Computed values

Task: estimate the r²SCAN+rVV10 result for ZrCl4 adsorbed on a full inhibitor layer of aniline (bound by aniline + OH* → C6H6N* + H2O; 4.2 per nm²) on amorphous HfO2 with 6.7 OH/nm² (1.19 nm² periodic slab model) (remark: not checked against measurements; one patch of a glass that a learned potential made).
Answer: molecular adsorption energy (negative if bound) -0.65 eV

Q: What does transition-state theory on r²SCAN+rVV10 give for the reaction Hf(NMe2)4 → C8H23HfN4* + H* (by C-H scission; Hf(NMe2)4 = tetrakis(dimethylamido)hafnium) at a full inhibitor layer of butylsilane (bound by SiH3(nBu) → SiC4H11* + ½ H2; 4.7 per nm²) on clean W(110) (1.48 nm² surface unit cell, gas-phase pressure of 10 Pa) (remark: not checked against measurements; a product has no bond to the surface, and might desorb; assumes that the H is carried off; with estimated vibrations)?
A: The log10 of the net rate per site in s⁻¹, ignoring competing reactions (150 °C) is -29.6, the log10 of the net rate per site in s⁻¹, ignoring competing reactions (250 °C) is -25.2 and the log10 of the net rate per site in s⁻¹, ignoring competing reactions (350 °C) is -22.2.

Task: estimate the transition-state theory on r²SCAN+rVV10 result for the reaction Mo(CO)6 → Mo(CO)5* + CO on SiO2(101) (α-cristobalite, 4.9 Si-H/nm²) (1.63 nm² surface unit cell, gas-phase pressure of 10 Pa) (remark: this method missed its lab check on sticking probabilities; a lower path may exist; the saddle may be that of another motion).
Answer: log10 of the net rate per site in s⁻¹, ignoring competing reactions (150 °C) -14.0, log10 of the net rate per site in s⁻¹, ignoring competing reactions (250 °C) -11.2, log10 of the net rate per site in s⁻¹, ignoring competing reactions (350 °C) -9.3 and log10 of the net rate per site in s⁻¹, ignoring competing reactions (450 °C) -7.8

Q: What does r²SCAN+rVV10 give for the reaction C7H18NSi* + H2O → SiMe3(NEt2) + OH* at a full inhibitor layer of (diethylamino)trimethylsilane (bound by SiMe3(NEt2) → SiC7H18N* + ½ H2; 1.9 per nm²) on clean Ru(0001) (1.57 nm² periodic slab model) (remark: this method missed its lab check on layers' densities and losses; includes a rearrangement of the surface)?
A: The activation barrier (from the adsorbed state) is 0.69 eV.

Q: What does RPBE//r²SCAN+rVV10 give for H2 adsorbed on a full inhibitor layer of ethanethiol (bound by EtSH → C2H5S* + ½ H2; 5.0 per nm²) on bare (100) face of TiN (1.78 nm² periodic slab model) (remark: r2SCAN+rVV10 missed its lab check on layers' densities and losses)?
A: The molecular adsorption energy (negative if bound) is 0.39 eV.

Q: What does r²SCAN+rVV10 give for the reaction Ru(acac)3 → C15H20O6Ru* + H* (by C-H scission; Ru(acac)3 = tris(acetylacetonato)ruthenium) on clean Cu(111) (1.48 nm² periodic slab model) (remark: this method missed its lab check on barriers; a lower, reacted state exists)?
A: The activation barrier (from the adsorbed state) is 0.74 eV.

Q: What does r²SCAN+rVV10 give for the reaction Co(C5H5)* + H2 → CoH(C5H5)* + H* (with that H on an atom that held the fragment) on Cu2O(100) with 5.6 bridging OH per nm² (a model of copper's native oxide), carrying the product of O-H* + CoCp2 → O-Co(C5H5)* + CpH (1.43 nm² periodic slab model) (remark: the precursor's own reaction is doubtful)?
A: The H-O distance at the transition state (a bond that the reaction forms) is 1.26 Å, the Co-H distance at the transition state (a bond that the reaction forms) is 1.59 Å, the H-H distance at the transition state (a bond that the reaction breaks) is 1.04 Å, the lower bound on the transition state's imaginary frequency is 1097 cm-1 and the zero-point correction to the transition-state energy (relative to the separated reactants) is 0.10 eV.

Task: estimate the ωB97M-V//r²SCAN+rVV10 result for bis(ethylcyclopentadienyl)ruthenium adsorbed on a-Al2O3 surface covered with fluorine at 7.2 atoms/nm² (1.11 nm² periodic slab model) (remark: not checked against measurements; one patch of a glass that a learned potential made; the slab has a lower form).
Answer: molecular adsorption energy (negative if bound) -1.31 eV

Task: estimate the transition-state theory on rev-vdW-DF2//r²SCAN+rVV10 result for the reaction C4H9S* + H2O → BuSH + OH* at a full inhibitor layer of butanethiol (bound by BuSH → C4H9S* + ½ H2; 5.4 per nm²) on clean Pt(111) (1.67 nm² surface unit cell, gas-phase pressure of 10 Pa) (remark: r2SCAN+rVV10 missed its lab check on layers' densities and losses; the reference surface relaxed to a lower form).
Answer: Arrhenius activation energy of the reaction from the adsorbed state (250 °C) 1.73 eV, log10 of the rate constant of the reaction from the adsorbed state in s⁻¹ (250 °C) -4.6, log10 of the reverse rate constant in s⁻¹ (250 °C) 13.0 and log10 of the reaction probability per collision (250 °C) -19.7

Q: What does transition-state theory on r²SCAN+rVV10 give for the reaction MoOF3* + H2 → MoHOF2* + HF on amorphous WO3 with 4.1 OH/nm² (native-oxide model for W) after O-H* + MoOF4 → O-MoOF3* + HF (1.46 nm² surface unit cell, gas-phase pressure of 10 Pa) (remark: not checked against measurements; one patch of a glass that a learned potential made; the precursor's own reaction is doubtful)?
A: The log10 of the rate constant of desorption of the gaseous product in s⁻¹ (250 °C) is 11.0 and the log10 of the reaction probability per collision (250 °C) is -16.1.

Task: estimate the rev-vdW-DF2//r²SCAN+rVV10 result for the reaction O-[C3H9Si]* + Hf(NMe2)4 → O-Hf(NMe2)3* + [C3H9Si]NMe2 (Hf(NMe2)4 = tetrakis(dimethylamido)hafnium) at a full inhibitor layer of (dimethylamino)trimethylsilane (bound by SiMe3(NMe2) + H* → SiC3H9* + C2H7N; 3.3 per nm²), less one molecule per cell, on Si0.5Ge0.5(100), with OH on each dimer's Si and H on its Ge, on alternate sides of the row (1.22 nm² cell) (remark: not checked against measurements; one random arrangement of the alloy).
Answer: reaction energy (from the separated reactants to the adsorbed products) 0.68 eV and reaction energy (from the separated reactants to the separated products) -0.26 eV

Task: estimate the optB88-vdW//r²SCAN+rVV10 result for the reaction Ru(tmm)(CO)3 → Ru(CO)3* + tmm* (Ru(tmm)(CO)3 = tricarbonyl(trimethylenemethane)ruthenium) on (2×1)-O/Mo(110) with 1/2 ML of O at 3-fold sites (1.12 nm² periodic slab model) (remark: not checked against measurements).
Answer: reaction energy (from the separated reactants to the adsorbed products, with the surface annealed) -0.82 eV

Q: What does transition-state theory on rev-vdW-DF2//r²SCAN+rVV10 give for the reaction MoCl5 → MoCl4* + Cl* at a full inhibitor layer of butanethiol (bound by BuSH → C4H9S* + ½ H2; 6.5 per nm²), less one molecule per cell, on bare (110) face of NiAl (0.92 nm² surface unit cell, gas-phase pressure of 10 Pa) (remark: not checked against measurements; each molecule is taken to wait as the bound ion; from a constrained structure, not a true saddle; the adsorbed precursor is ionized, so this holds only at about one per cell; the inhibitors move aside, over an unknown barrier; the reference layer relaxed to a lower form; the top may be a constrained point on the way into the layer; with estimated vibrations)?
A: The log10 of the rate constant of the reaction from the adsorbed state in s⁻¹ (400 °C) is -4.8.

Task: estimate the optB88-vdW//r²SCAN+rVV10 result for the reaction [C8H17O3P]H* + HfCl4 → [C8H17O3P]HfCl3* + HCl at a full inhibitor layer of octylphosphonic acid (bound by OctPO3H2 + NH2* → PC8H18O3* + NH3; 4.3 per nm²), less one molecule per cell, on a-Si3N4 slab terminated by NH2 (4.3 nm⁻²) and NH (4.3 nm⁻²) (1.16 nm² periodic slab model) (remark: not checked against measurements; from a constrained structure, not a true saddle; its edge-sharing tetrahedra may be unusually reactive; one patch of a glass that a learned potential made; the reference layer relaxed to a lower form; the slab has a lower form; the top may be a constrained point on the way into the layer).
Answer: transition-state energy (relative to the separated reactants) -0.27 eV